DFT results

Within rev-vdW-DF2//r2SCAN+rVV10, the reaction RuO4 → RuO3* + O* at a full inhibitor layer of CF3COOH (bound by CF3COOH → C2O2F3* + ½ H2; 5.6 per nm²) on bare TiN(100) (1.78 nm² cell) (remark: not checked against measurements; other bonds change too; the inhibitors move aside, over an unknown barrier; the top may be a constrained point on the way into the layer) is found to have a saddle-point energy relative to the isolated reactants of 2.37 eV and an ETS(inhibited) − ETS(uninhibited), each at its best site of 7.99 eV.
Within rev-vdW-DF2 on r2SCAN+rVV10 geometries, the reaction Si-O + H2O → Si-OH + H-O of one molecule with one Si-O bond in amorphous SiO2 (at one 1.63 Å bond picked as typical, with the attacked Si bonded to 4 O, and the leaving O to 2 Si at an angle of 142° to the bond) (remark: barely checked against measurements; a learned potential made the glass; probably about 0.2 eV too low, to judge by coupled cluster on molecules) is found to have an E(TS) − E(free molecule) − E(empty glass) of 1.26 eV and a barrier height from the molecule's lowest-energy configuration adjacent to the bond of 1.62 eV.
The reaction [CHO2]* + Hf(NMe2)4 → NMe2* + [CHO2]Hf(NMe2)3* (Hf(NMe2)4 = tetrakis(dimethylamido)hafnium) at a full inhibitor layer of HCOOH (bound by HCOOH → CHO2* + ½ H2; 6.7 per nm²) on bare Cu(111) (1.48 nm² cell) was studied in optB88-vdW//r2SCAN+rVV10 (remark: not checked against measurements; from a constrained structure, not a true saddle), where its saddle-point energy relative to the isolated reactants equals -0.09 eV and its activation energy from the adsorbed state equals 1.06 eV.
Within ωB97M-V//r2SCAN+rVV10, the reaction Mo(CO)6 → Mo(CO)5* + CO at a full inhibitor layer of pivalic acid (bound by tBuCOOH + NH2* → C5H9O2* + NH3; 3.4 per nm²) on amorphous Si3N4 with 4.3 NH2 and 4.3 NH per nm² (1.16 nm² cell) (remark: not checked against measurements; from a constrained structure, not a true saddle; its edge-sharing tetrahedra may be unusually reactive; one patch of a glass that a learned potential made; the slab has a lower form) is found to have a saddle-point energy relative to the isolated reactants of 5.60 eV, an activation energy from the adsorbed state of 6.01 eV and an ETS(inhibited) − ETS(uninhibited), each at its best site of 5.03 eV.
The reaction Ru(PhEt)(Et-chd) → Ru(PhEt)* + Et-chd* (Ru(PhEt)(Et-chd) = (1-ethyl-1,4-cyclohexadiene)(ethylbenzene)ruthenium) at a full inhibitor layer of butanethiol (bound by BuSH → C4H9S* + ½ H2; 5.7 per nm²), less one molecule per cell, on clean ruthenium (0001) surface (1.57 nm² supercell) was studied in rev-vdW-DF2//r2SCAN+rVV10 (remark: not checked against measurements; from a constrained structure, not a true saddle), where its saddle-point energy relative to the isolated reactants equals 4.68 eV, its activation energy from the adsorbed state equals 5.39 eV and its ETS(inhibited) − ETS(uninhibited), each at its best site equals 6.34 eV.
The reaction [C2H5O]* + Ru(EtCp)2 → EtCp* + [C2H5O]Ru(EtCp) (Ru(EtCp)2 = bis(ethylcyclopentadienyl)ruthenium) at a full inhibitor layer of ethanol (bound by EtOH + OH* → C2H5O* + H2O; 5.4 per nm²) on amorphous Al2O3 with 7.2 OH per 100 Å² of surface (1.11 nm² supercell) was studied in optB88-vdW//r2SCAN+rVV10 (remark: not checked against measurements; from a constrained structure, not a true saddle; one patch of a glass that a learned potential made; the slab has a lower form), where its saddle-point energy relative to the isolated reactants equals 3.72 eV and its activation energy from the adsorbed state equals 4.72 eV.
The reaction Mo(NtBu)2(NMe2)2 → Mo(NtBu)2(NMe2)* + NMe2* (Mo(NtBu)2(NMe2)2 = bis(tert-butylimido)bis(dimethylamido)molybdenum) at a full inhibitor layer of ethanol (bound by EtOH → C2H5O* + ½ H2; 5.9 per nm²), less one molecule per cell, on clean molybdenum (110) surface (1.54 nm² supercell) was studied in rev-vdW-DF2//r2SCAN+rVV10 (remark: not checked against measurements; a lower path may exist; from a constrained structure, not a true saddle; the inhibitors move aside, over an unknown barrier; the reference layer relaxed to a lower form), where its saddle-point energy relative to the isolated reactants equals 1.92 eV, its activation energy from the adsorbed state equals 2.57 eV and its ETS(inhibited) − ETS(uninhibited), each at its best site equals 5.94 eV.
The reaction MoCl5 → MoCl4* + Cl* at a full inhibitor layer of trimethylamine (bound by NMe3 → C3H8N* + ½ H2; 3.4 per nm²), less one molecule per cell, on bare W(110) (1.48 nm² cell) was studied in optB88-vdW//r2SCAN+rVV10 (remark: not checked against measurements; an unconfirmed saddle), where its saddle-point energy relative to the isolated reactants equals -4.20 eV, its activation energy from the adsorbed state equals -0.08 eV and its ETS(inhibited) − ETS(uninhibited), each at its best site equals 1.79 eV.
The reaction Hf(NMe2)4 → HfC8H24N4(H)* (in which the surface's O-H bond parts, with what it took from the surface in brackets; Hf(NMe2)4 = tetrakis(dimethylamido)hafnium) at a full inhibitor layer of butylphosphonic acid (bound by BuPO3H2 + OH* → PC4H10O3* + H2O; 3.3 per nm²), less one molecule per cell, on amorphous HfO2 with 6.7 OH per 100 Å² of surface (1.19 nm² supercell) was studied in optB88-vdW//r2SCAN+rVV10 (remark: not checked against measurements; from a constrained structure, not a true saddle; one patch of a glass that a learned potential made), where its saddle-point energy relative to the isolated reactants equals -1.18 eV and its ETS(inhibited) − ETS(uninhibited), each at its best site equals 1.09 eV.